| crystal | case | method | remark | result |
|---|---|---|---|---|
| Cl-capped silicon (100)-(2×1) surface, one Cl on each atom of the dimers | full inhibitor layer of butanethiol (bound by BuSH + Cl* → C4H9S* + HCl), 1.18 nm² cell, 6.8 molecules per nm² | r2SCAN+rVV10 | the full layer is unfavourable at 200 °C and 100 Pa; this layer may not form | largest opening diameter after removal of the most weakly bound molecule 2.4 Å; vdW surface coverage fraction 1; D$_{max}$ of the openings in the layer 0.0 Å; mean height of the topmost atoms of the molecules above the surface 6.0 Å |
| bare TiN(100) | full inhibitor layer of hexafluoroacetylacetone (enol) (bound by Hhfac → C5HO2F6* + ½ H2), 1.78 nm² cell, 2.8 molecules per nm² | r2SCAN+rVV10 | the full layer is bonded otherwise than a lone molecule | largest opening diameter after removal of the most weakly bound molecule 2.9 Å; vdW surface coverage fraction 0.97; D$_{max}$ of the openings in the layer 1.1 Å; mean height of the topmost atoms of the molecules above the surface 5.3 Å |
| amorphous HfO$_2$ surface bearing 6.7 OH groups per nm² | full inhibitor layer of butyltrihydroxysilane (bound by Si(nBu)(OH)3 + OH* → SiC4H11O3* + H2O), 1.19 nm² cell, 4.2 molecules per nm² | r2SCAN+rVV10 | one patch of a glass that a learned potential made; sensitive to the site; some protons have moved | largest opening diameter after removal of the most weakly bound molecule 1.8 Å; vdW surface coverage fraction 0.99; D$_{max}$ of the openings in the layer 0.8 Å; mean height of the topmost atoms of the molecules above the surface 6.1 Å |
| bare Mo(110) | full inhibitor layer of butyltrihydroxysilane (bound by Si(nBu)(OH)3 → SiC4H11O3* + ½ H2), 1.54 nm² cell, 5.2 molecules per nm² | r2SCAN+rVV10 | its electronic state is in doubt; other bonds change too | largest opening diameter after removal of the most weakly bound molecule 0.1 Å |
| amorphous Al$_2$O$_3$ surface bearing 7.2 OH groups per nm² | full inhibitor layer of (diethylamino)trimethylsilane (bound by SiMe3(NEt2) + H* → SiC3H9* + C4H11N), 1.11 nm² cell, 2.7 molecules per nm² | r2SCAN+rVV10 | one patch of a glass that a learned potential made; the slab has a lower form; this layer may not form | largest opening diameter after removal of the most weakly bound molecule 4.9 Å; vdW surface coverage fraction 0.77; D$_{max}$ of the openings in the layer 3.4 Å; mean height of the topmost atoms of the molecules above the surface 3.6 Å |
| SiOCH, modeled as methylated amorphous SiO$_2$ with 2.8 Si-CH$_3$ and 1.4 OH per nm² | full inhibitor layer of FC6H4NH2 (bound by FC6H4NH2 → C6H5NF* + H*, opening a bond of the surface), 1.45 nm² cell, 3.4 molecules per nm² | r2SCAN+rVV10 | one patch of a glass that a learned potential made; the slab may have a lower form; this layer may not form | largest opening diameter after removal of the most weakly bound molecule 3.0 Å; vdW surface coverage fraction 0.90; D$_{max}$ of the openings in the layer 2.2 Å; mean height of the topmost atoms of the molecules above the surface 4.5 Å |
| pristine Ru(0001) | full inhibitor layer of 1-hexene (bound by BuCHCH2 → C6H11* + ½ H2), 1.57 nm² cell, 4.4 molecules per nm² | r2SCAN+rVV10 | the full layer's count is a toss-up | largest opening diameter after removal of the most weakly bound molecule 2.8 Å; vdW surface coverage fraction 0.95; D$_{max}$ of the openings in the layer 1.5 Å; mean height of the topmost atoms of the molecules above the surface 7.5 Å |
| bare W(110) | full inhibitor layer of hexamethyldisilazane (bound by SiMe3(NHSiMe3) → Si2C6H18N* + ½ H2), 1.48 nm² cell, 2.0 molecules per nm² | r2SCAN+rVV10 | a molecule has in effect broken; other bonds change too | largest opening diameter after removal of the most weakly bound molecule 5.4 Å |
| hydroxylated m-ZrO$_2$(-111), bridging OH coverage 4.5 nm⁻² | full inhibitor layer of (dimethylamino)trimethylsilane (bound by SiMe3(NMe2) + H* → SiC3H9* + C2H7N), 1.33 nm² cell, 3.0 molecules per nm² | r2SCAN+rVV10 | - | largest opening diameter after removal of the most weakly bound molecule 5.7 Å; vdW surface coverage fraction 0.92; D$_{max}$ of the openings in the layer 1.2 Å; mean height of the topmost atoms of the molecules above the surface 3.7 Å |
| amorphous Si3N4 with 4.3 NH2 and 4.3 NH per nm² | full inhibitor layer of benzoic acid (bound by PhCOOH + NH2* → C7H5O2* + NH3), 1.16 nm² cell, 4.3 molecules per nm² | r2SCAN+rVV10 | one patch of a glass that a learned potential made; the slab has a lower form | largest opening diameter after removal of the most weakly bound molecule 2.5 Å; vdW surface coverage fraction 0.97; D$_{max}$ of the openings in the layer 0.7 Å; mean height of the topmost atoms of the molecules above the surface 5.5 Å |
| amorphous InGaZnO$_4$ surface bearing 6.9 OH groups per nm² | full inhibitor layer of (dimethylamino)trimethylsilane (bound by SiMe3(NMe2) + H* → SiC3H9* + C2H7N), 1.16 nm² cell, 3.4 molecules per nm² | r2SCAN+rVV10 | one patch of a glass that a learned potential made; the slab has a lower form | largest opening diameter after removal of the most weakly bound molecule 3.8 Å; vdW surface coverage fraction 0.95; D$_{max}$ of the openings in the layer 0.9 Å; mean height of the topmost atoms of the molecules above the surface 3.4 Å |